crystal	symmetry	system	functional	remark	result
dissociation step Mo(NH₃)(CO)₅(ad) → Mo(CO)₅(ad) + NH₃(ad) on β-Mo₂N(001) with mixed Mo/N termination	-	-	r2SCAN+rVV10//rev-vdW-DF2	this method puts whole depositions too far uphill; the program warned about an electronic state	reaction energy (each species adsorbed separately) -0.87 eV
Si2N2O	Cmc21	Mn on Si's site, charge -1, spin 2, about C1 symmetry, nucleus: O with 1 Si at 1.60 Å and 1 Mn at 1.81 Å, 1.81 Å from the atom with the most spin	HSE06	-	isotropic ¹⁷O hyperfine coupling a -1.82 MHz; axial ¹⁷O hyperfine coupling b (A∥ = a + 2b) 2.60 MHz; quadrupole coupling eQVzz/h of ¹⁷O -3.51 MHz; field-gradient asymmetry η 0.32; net spin on the atom (in its Voronoi cell) 0.077 electrons; net s spin on the atom (in its PAW sphere) 0.001 electrons
Zn at the Σ7 (0001) twist grain boundary in hcp Ru	-	substituting for Ru, 2.26 solute atoms per nm²	LAK + Landauer transport	the same calculation in r2SCAN missed its lab check on pure metals' clean boundaries; the solute changed the boundary's structure; may not be converged	specific resistance added to the clean boundary's 0.229 fΩ m²; specific resistance 0.862 fΩ m²; mean electron reflection probability 59.4 %; Landauer conductance per area 0.6885 ×10¹⁵ S/m²
elementary step TaBr$_{5}$* → TaBr$_{4}$* + Br* on the Br-precovered (7.2 per nm²) Al-terminated Al$_{3}$Ta(110) surface	-	1.4 nm² cell	harmonic transition-state theory on rev-vdW-DF2	this method missed its lab check on clean surfaces' barriers; the layer has a lower arrangement that the search missed; the surface itself rearranges; the layer rearranges into a higher form than its reference, and a lower one may exist; may include a further rebuilding of the surface; only an estimate, as no saddle converged; may be too fast, as any rise to the separated fragments isn't counted	log10 of the reaction probability per collision from the gas (300 °C, if the layer doesn't block it) -9.2
ordered Hf$_{0.5}$Zr$_{0.5}$O$_{2}$	Pc, #7	Sc substitutional on Hf neighboring a N substitutional on O (Sc$_{\mathrm{Hf}}$–N$_{\mathrm{O}}$), an ordered alloy, in its lowest form at each charge	HSE06	not checked against measurements	relaxation volume (charge +2, Fermi level at the valence band top) 3.9 Å³; relaxation volume (charge +2, Fermi level at the conduction band bottom) 7.4 Å³; slope of the formation energy with tensile biaxial strain in the (001) plane (charge +2, Fermi level at the valence band top) -79 meV/%; slope of the formation energy with tensile strain under uniaxial stress along [100] (charge +2, Fermi level at the valence band top) -6 meV/%
fourth intermediate in the aqueous oxidation of the Ge-Si bond of GeH(OH)2-SiH3 (a cluster model of SiGe) by H2O2 with F⁻	-	3 further explicit waters, etchant at 1 mol/L, its parts already together, multistep oxidation; at this point: with the bond broken and nothing in its place	B3LYP-D4/C-PCM	-	Ge-Si distance (bond to the leaving group) 6.590 Å
2H-WSe2	P63/mmc	Mo on W's site next to P on Se's site, 2H polytype, at the measured lattice, charge -1, atom: P with 2 W at 2.43 Å and 1 Mo at 2.44 Å, part of the defect	r2SCAN	-	Bader charge of P (ground state) -0.56 e
product complex of the gas-phase abstraction Ni(tmeda)Cl2 + O → Ni(CH3N(CH2)CH2CH2N(CH3)CH3)Cl2 + OH	-	triplet; tmeda: tetramethylethylenediamine	PBE0-D3(BJ)//ωB97X-D3(BJ)	not checked against measurements; spin-contaminated	enthalpy at 298 K relative to the separated reactants -150.4 kJ/mol
gaseous Sb(OH)(OiPr)2	-	name: hydroxodiisopropoxoantimony	G0W0@ωB97X-D3(BJ)//ωB97X-D3(BJ)	not checked against measurements	binding energy of occupied level 14 (counted from the highest, with levels of like energy grouped) 15.5 eV; binding energy of occupied level 15 (counted from the highest, with levels of like energy grouped) 16.4 eV; binding energy of occupied level 16 (counted from the highest, with levels of like energy grouped) 16.7 eV; binding energy of occupied level 17 (counted from the highest, with levels of like energy grouped) 18.4 eV; binding energy of occupied level 18 (counted from the highest, with levels of like energy grouped) 19.3 eV; binding energy of occupied level 19 (counted from the highest, with levels of like energy grouped) 19.6 eV
Al(CH3)3 adsorbed on Al/Sc-terminated Al3Sc(111) precovered with 5.2 I per nm²	-	1.16 nm² cell	r2SCAN+rVV10//rev-vdW-DF2	the same calculation in rev-vdW-DF2 missed its lab check on clean surfaces	adsorption energy (negative if bound) -0.66 eV
C_Si defect near the SiO$_{2}$/4H-SiC interface, polar-face model 3	-	3.2 Å into the 4H-SiC from interface 1, the Si face, (0001), of 4H-SiC against SiO2, at a site bonded to 4 C	HSE06	one site in one model; this method missed its lab check	isotropic C-13 hyperfine coupling of the atom with the most spin (charge state +1) 62.9 MHz
rutile TiO$_{2}$ codoped with 1 Y_Ti and 1 Sb_Ti per 16 f.u.	-	lowest arrangement found, stress-free, space group Cm, the ideal rutile cell's axes a ≤ b	PBEsol on r2SCAN+rVV10 geometries	not checked against measurements; the rutile cell can't hold a distortion that may lower it	mean Born effective charge of Sb along a 5.77 e; mean Born effective charge of Sb along b 5.77 e; mean Born effective charge of Sb along c 5.86 e; mean Born effective charge of O along a -2.96 e; mean Born effective charge of O along b -2.96 e; mean Born effective charge of O along c -3.51 e
C	Fd-3m	Pd on C's site, charge +2, atom: C with 3 C at 1.50 Å and 1 Pd at 1.85 Å, 1.9 Å from the defect	HSE06 ΔSCF on r2SCAN geometries	such values missed their lab check; one k-point can split like atoms by about 0.3 eV	core-level C 1s binding-energy shift (relative to the perfect crystal) 1.61 eV
amorphous In-Zn oxide (In:Zn = 1:1)	-	In atom (bonded to 5 O; 2.20 Å from the defect) at an O vacancy (charge +2; the missing O was bonded to 2 In and 2 Zn; nearest metals In at 2.2 Å, Zn at 2.3 Å, Zn at 2.5 Å, In at 2.7 Å and Zn at 2.9 Å)	r2SCAN	not checked against measurements; a learned potential made the glass; includes a lasting rearrangement of the glass; without the cell's charged background, about 0.2 eV higher per unit of positive charge; with the core hole its sign may differ	initial-state In 1s binding-energy shift (relative to its element's mean in the defect-free film) 0.01 eV; initial-state In 1s binding-energy shift (relative to the same atom without the defect) -0.07 eV
HfB$_{2}$	P6/mmm, #191	vacancy-assisted Ir migration, on Hf's site, paired with a vacancy of Hf	RPBE on r2SCAN geometries	not checked against measurements; activation energies built on it missed their lab check	migration barrier (within the (001) plane) 4.81 eV; upper bound on the migration barrier (in all three dimensions) 7.90 eV; top of the highest hop in which the guest moves (above the lowest guest-vacancy pair) 2.52 eV
single B atom on free-standing monolayer hexagonal BN with a one-ring nanopore of six missing atoms, rimmed by 6 atoms each with one H	-	at the transition state for passing through	r2SCAN+rVV10	bonds of the sheet break open; changing places with one of the sheet's atoms may be far easier	largest displacement of an atom of the sheet 1.17 Å; deformation energy of the sheet 4.38 eV; net spin moment 1 μB